Computed values

[BEEF-vdW] NiAgAl3 [R3m], (11-20)-oriented surface, 4.2 Å film: computed electronic band gap = 0.00 eV
[HSE03+SOC] AgPdAl3 [P3m1]: computed electronic band gap = 0.00 eV
[LDA (VWN)] BaAgHgGa3 [P63/mmc]: computed electronic band gap = 0.00 eV
[HSE06] TaVP2O10 [P4mm]: computed electronic band gap = 2.81 eV
[HSEsol+SOC] ScBiO3 [P21/c], (001)-oriented surface, 11.3 Å film: computed electronic band gap = 3.85 eV
[r²SCAN+SOC] Zn2WMoN4 [P-6m2], (11-20)-oriented surface, 4.3 Å film: computed electronic band gap = 0.00 eV
[HSE06] IrAlF6 [R-3]: computed electronic band gap = 4.46 eV
[rMS-RPBEl] Cd2SSe [Pmmn], (100)-oriented surface, 3.9 Å film: computed electronic band gap = 1.33 eV
[HSE06] Lu2SnTe [I-42d]: computed electronic band gap = 0.78 eV
[HSE03] TaNbWSi6 [Fmm2], (100)-oriented surface, 9.2 Å film: computed electronic band gap = 0.00 eV
[r2SCAN] Zr2Ge [I4/mcm], (101)-oriented surface, 6.2 Å film: computed electronic band gap = 0.00 eV
[HISS] Zr2TaMoC4 [R3m], (11-20)-oriented surface, 8.0 Å film: computed electronic band gap = 0.00 eV
[HISS] Pd6CuAg3Sb2 [Cm]: computed electronic band gap = 0.00 eV
[r2SCAN] Ti5Sb3, (101) film, about 7 Å thick, with Hf for the outermost Ti: computed electronic band gap = 0.00 eV
[HSE06] KRhF6 [R-3m]: computed electronic band gap = 1.90 eV
[HSE06] SrAg2SbAs [P4/nmm]: computed electronic band gap = 0.00 eV
[HISS] AgH3NBr [P21/m], (010)-oriented surface, 11.8 Å film: computed electronic band gap = 4.28 eV
[HSE06] Sc2SbS [Pmmn]: computed electronic band gap = 0.00 eV
[optB88-vdW] CaPdCd [Pnma]: computed electronic band gap = 0.00 eV
[LDA] BaSn2O3 [Imma]: computed electronic band gap = 0.68 eV
[HSE06+D3(BJ)] Mo3S2Se3Te [Cm], two-dimensional structure, 2 layers: computed electronic band gap = 1.06 eV
[r2SCAN] YIr2O6 [P-31m], (11-20)-oriented surface, 5.2 Å film (remark: not the ground state): computed electronic band gap = 0.31 eV
[HSE06] tungsten diarsenide [C2/m], (010)-oriented surface, 4.9 Å film: computed electronic band gap = 0.00 eV
[PBEsol+SOC] CoNiInSb [Pmma]: computed electronic band gap = 0.00 eV